First-principles data

LAK + Landauer transport predicts that L12 Al3Sc Σ5 (310)[001] STGB containing Mg substituted for Al (segregant areal density 0.95 nm^-2) (remark: the same calculation in r2SCAN missed its lab check on pure metals' clean boundaries; may not be converged) has a solute contribution to the specific grain boundary resistance of 0 fΩ m², a resistance-area product of 1.81 fΩ m², an electron reflection coefficient R (mean) of 51.1 % and a Landauer–Büttiker conductance per unit area of 0.2824 ×10¹⁵ S/m².

r2SCAN + Landauer transport gives Ni at the Σ5 (001) twist grain boundary in bcc Mo (substituting for Mo, 1.01 solute atoms per nm²) (remark: this method missed its lab check on pure metals' clean boundaries; may not be converged) a solute contribution to the specific grain boundary resistance of -0.010 fΩ m², a resistance-area product of 1.11 fΩ m², an electron reflection coefficient R (mean) of 57.8 % and a Landauer–Büttiker conductance per unit area of 0.5219 ×10¹⁵ S/m².

PBEsol with spin–orbit coupling + Landauer transport predicts that the bcc W Σ9 (114)[1-10] symmetrical tilt grain boundary containing Cu (W-site substitution, solute areal density 4.69 nm⁻²) (remark: the same calculation in r2SCAN missed its lab check on pure metals' clean boundaries; the functionals differ widely on the added resistance; may not be converged) has a solute contribution to the specific grain boundary resistance of 0.25 fΩ m², a resistance-area product of 1.85 fΩ m², an electron reflection coefficient R (mean) of 59.9 % and a Landauer–Büttiker conductance per unit area of 0.3240 ×10¹⁵ S/m².

r2SCAN + Landauer transport gives Ti solute at the Σ19(331)[1-10] STGB in fcc Al (Al-site substitution, solute areal density 2.88 nm⁻²) (remark: this method missed its lab check on pure metals' clean boundaries; may not be converged) a solute contribution to the specific grain boundary resistance of 0.274 fΩ m², a resistance-area product of 0.647 fΩ m², an electron reflection coefficient R (mean) of 47.1 % and a Landauer–Büttiker conductance per unit area of 0.7274 ×10¹⁵ S/m².

LAK + Landauer transport predicts that N at the Σ7(321)[-111] symmetric tilt GB in fcc Ir (interstitial dopant, areal concentration 3.62×10¹⁸ m⁻²) (remark: the same calculation in r2SCAN missed its lab check on pure metals' clean boundaries; may not be converged) has a solute contribution to the specific grain boundary resistance of -0.078 fΩ m², a resistance-area product of 0.739 fΩ m², an electron reflection coefficient R (mean) of 59.3 % and a Landauer–Büttiker conductance per unit area of 0.8033 ×10¹⁵ S/m².

PBEsol + Landauer transport predicts that Sn at the (11-24)[1-100] symmetric tilt grain boundary in hcp Ru (substituting for Ru, 3.1 solute atoms per nm²) (remark: the same calculation in r2SCAN missed its lab check on pure metals' clean boundaries; may not be converged) has a solute contribution to the specific grain boundary resistance of 0.016 fΩ m², a resistance-area product of 0.758 fΩ m², an electron reflection coefficient R (mean) of 57.0 % and a Landauer–Büttiker conductance per unit area of 0.7527 ×10¹⁵ S/m².

LAK + Landauer transport predicts that Zn at the Σ7(321)[-111] symmetric tilt GB in fcc Cu (Cu-site substitution, solute areal density 4.18 nm⁻²) (remark: the same calculation in r2SCAN missed its lab check on pure metals' clean boundaries; may not be converged) has a solute contribution to the specific grain boundary resistance of -0.023 fΩ m², a resistance-area product of 0.139 fΩ m², an electron reflection coefficient R (mean) of 13.7 % and a Landauer–Büttiker conductance per unit area of 0.9855 ×10¹⁵ S/m².

LAK + Landauer transport predicts that Sn substituting for Ni at the Σ3 (111)[1-10] symmetric tilt grain boundary in CsCl-type NiAl (1.76 solute atoms per nm²) (remark: the same calculation in r2SCAN missed its lab check on pure metals' clean boundaries; may not be converged) has a solute contribution to the specific grain boundary resistance of 0.122 fΩ m², a resistance-area product of 0.840 fΩ m², an electron reflection coefficient R (mean) of 47.5 % and a Landauer–Büttiker conductance per unit area of 0.5661 ×10¹⁵ S/m².

PBEsol + Landauer transport gives Mn at the Σ9 (114)[1-10] symmetric tilt grain boundary in fcc Rh (substituting for Rh, 0.82 solute atoms per nm²) (remark: the same calculation in r2SCAN missed its lab check on pure metals' clean boundaries; what a magnetic solute adds depends strongly on the functional; may not be converged) a solute contribution to the specific grain boundary resistance of 0.038 fΩ m², a resistance-area product of 0.456 fΩ m², an electron reflection coefficient R (mean) of 51.8 % and a Landauer–Büttiker conductance per unit area of 1.135 ×10¹⁵ S/m².

PBEsol + Landauer transport predicts that W substituting for Al at the Σ5 (210)[001] symmetric tilt grain boundary in CsCl-type RuAl (0.84 solute atoms per nm²) (remark: the same calculation in r2SCAN missed its lab check on pure metals' clean boundaries; the solute hardly binds there; the solute's site lies off the boundary plane; may not be converged) has a solute contribution to the specific grain boundary resistance of 0.14 fΩ m², a resistance-area product of 1.84 fΩ m², an electron reflection coefficient R (mean) of 71.1 % and a Landauer–Büttiker conductance per unit area of 0.3865 ×10¹⁵ S/m².